- ZrFe6P4 (P-6m2), (0001) surface, ending in Fe3P3 over ZrFe3P: r2SCAN work function 4.98 eV
- skutterudite IrP3, O_P center: r2SCAN with HSE06 band edges transition level above valence band (0/-1) 0.12 eV, transition level below conduction band (0/-1) 0.60 eV
- (100)-oriented orthorhombic CaPtSn surface (Pnma), Ca-terminated, with Sn beneath: r2SCAN outer atoms move out from slab middle (Ca) -0.27 Å
- orthorhombic YPtGe2 (Immm), Ge–Pt antisite pair, charge: 0: r2SCAN energy to exchange two nearby atoms 1.59 eV
- Sr2Bi2O5 (P21/m), (101) surface, ending in Bi over O (out of SrO), 2 O, Bi, Sr (out of SrO), Sr and 2 O: r2SCAN surface energy 0.43 J/m²
- (0001)-oriented rhombohedral LaY2Ni9 surface (R-3m), terminated by 3 Ni, with Y beneath: r2SCAN work function 4.58 eV
- (110)-oriented orthorhombic Fe5Ni3 surface (Cmmm), terminated by half a layer of FeNi, with Fe beneath: r2SCAN outer atoms move out from slab middle (Ni) -0.28 Å, outer atoms move out from slab middle (Fe) -0.12 Å
- orthorhombic Zn(H2PO2)2 (Pmma): r2SCAN+rVV10 layer spacing in the crystal 7.23 Å, shortest contact between layers 2.58 Å
- monoclinic NaTaOCl4 (C2): r2SCAN+rVV10 calculated least direct gap 3.24 eV, calculated band gap with spin-orbit coupling 3.13 eV
- monoclinic GaAlO3 (C2/m), V_O center, Wyckoff position 4i (0.5, 0, 0.24): r2SCAN with HSE06 band edges (remark: further charges may be stable) transition level above valence band (+2/0) 1.89 eV, transition level below conduction band (+2/0) 3.25 eV
- BeSiAsP (I212121), Si vacancy: r2SCAN with HSE06 band edges (remark: further charges may be stable) zero phonon line (electron capture at charge +1) 0.84 eV, relaxation energy (electron capture at charge +1) 0.36 eV, mean phonon energy (electron capture at charge +1) 32 meV, lower bound on the Huang Rhys factor (electron capture at charge +1) 11.0, classical barrier to nonradiative capture (electron capture at charge +1) 0.16 eV, emission peak if radiative (electron capture at charge +1) 0.48 eV
- tetragonal YPS4 (I41/acd), Mg_Y center, Wyckoff position 8a (0, 0.25, 0.38): DD-RSH-CAM transition level above valence band (+1/-1) 1.02 eV, transition level below conduction band (+1/-1) 2.73 eV
- Ca3AsN (Pnma), O on As's site: r2SCAN with HSE06 band edges emission width at 300 K (hole capture at charge 0) 0.46 eV
- C4H8Cl2NpO3 (C2/c), (110) surface, ending in H (out of HC) over H, C, half a plane of H, half a plane of C, half a plane of H, C, O, C (out of HC) and O: r2SCAN+rVV10 moment within spheres of topmost atoms (Np) 0.79 μB
- tetragonal La2Pd2O5 (P42/m), La_i center: r2SCAN with HSE06 band edges (remark: further charges may be stable) unpaired electrons (charge +3) 0.00, unpaired electrons (charge +2) 1, unpaired electrons (charge +1) 0.00
- rhombohedral LaMg3Bi3 (R-3), Al_Mg center, in the growth regime where the defect forms most readily: r2SCAN+rVV10 with HSE06 band edges (remark: further charges may be stable) formation energy with Fermi level in mid gap 0.68 eV